DFT results

According to DFT (PBEsol), CrScH2 [Pmmm] (under uniaxial strain of +2% in the [001] direction) has a density of states within about 0.2 eV of the Fermi level of 0.457 states/eV per atom, a mean Fermi velocity of 3.077 10⁵ m/s, a spin polarisation near the Fermi level of -9.65 %, a largest spin moment on one atom of 1.725 μB, an energy relative to the unstrained cell of 1.452 meV/atom and a uniaxial stress, positive in tension of 1.992 GPa.
According to SevenNet-l3i5 (machine-learned potential), AlSc2N3 [R3] has an energy of formation of -1.57 eV per atom.